Computed values

We ran r²SCAN+rVV10//rev-vdW-DF2 on CHCHCHCHC(ads) on RuAl(110) with Al/Ru termination (remark: the same calculation in rev-vdW-DF2 missed its lab check; the slab's lower magnetic state isn't used) and found that its energy of formation from CH4(g) and H2(g) is 5.13 eV.
When an O vacancy near the interface of amorphous La2O3 on amorphous HfO2 (2.2 Å into the amorphous HfO2 from interface 2, at a site bonded to 4 Hf, Fermi level at the VBM of amorphous La2O3, against O2 molecules) is calculated with DFT-r2SCAN (remark: one site in one model; not checked against measurements), the E_form(q = +1) is 3.94 eV, the E_form(q = 0) is 6.53 eV, the E_form(q = -1) is 9.85 eV and the E_form(q = -2) is 13.22 eV.
We ran DD-PBE0 on F on O's site in amorphous Ga-Zn oxide (Ga:Zn = 5:1) (at an O site originally bonded to Ga at 1.81 Å, Ga at 1.92 Å, Zn at 2.02 Å, Fermi level at the conduction band minimum, against ½F2 and ½O2) (remark: a learned potential made the glass; not checked against measurements; one site in one model; the ion has left its site, so it's more like an interstitial near a neutral vacancy) and found that its E_form, charge state -1 is -0.03 eV.
When O interstitial in amorphous InGaZnO4 (at a site where it rests at charge 0 as a peroxide ion, with O bonded to Ga at 1.85 Å, In at 2.28 Å, In at 2.29 Å, and O bonded to Zn at 1.96 Å, In at 2.22 Å, Fermi level at the conduction band minimum, against ½O2) is calculated with DFT-r2SCAN (remark: a learned potential made the glass; not checked against measurements, and a related check on crystals missed; one site in one model; a lower form exists), the E_form, charge state -2 is -0.55 eV.
When SiHI2 on Si-terminated TaSi2(10-12) with 11.8 preadsorbed Si atoms per nm² (surface cell area 1.53 nm²) is calculated with r²SCAN+rVV10//rev-vdW-DF2 (remark: the same calculation in rev-vdW-DF2 missed its lab check on clean surfaces), the ΔEf (vs. HI(g), SiH4(g), H2(g)) is -2.70 eV.
We ran rev-vdW-DF2 on CHCHCHC adsorbed on Ir(111) precovered with 3.9 N per nm² (1.03 nm² cell) (remark: this method missed its lab check on clean surfaces) and found that its energy of formation from CH4(g) and H2(g) is 4.38 eV and its change in adsorption energy relative to the clean surface (positive = weaker binding) is 0.84 eV.
We ran rev-vdW-DF2 on HCO on Mo(110) with 12.5 preadsorbed CO per nm² (surface cell area 1.12 nm²) (remark: this method missed its lab check on clean surfaces) and found that its ΔEf (vs. CH4(g), H2O(g), H2(g)) is 1.50 eV and its change in adsorption energy relative to the clean surface (positive = weaker binding) is 1.31 eV.
When CHOH on Ru(0001) with 2.0 preadsorbed CH2CHCHCH2 per nm² (surface cell area 1.02 nm²) is calculated with r²SCAN+rVV10//rev-vdW-DF2 (remark: the same calculation in rev-vdW-DF2 missed its lab check on clean surfaces; an adsorbed state may be short-lived), the ΔEf (vs. CH4(g), H2O(g), H2(g)) is 1.41 eV and the change in adsorption energy relative to the clean surface (positive = weaker binding) is 0.22 eV.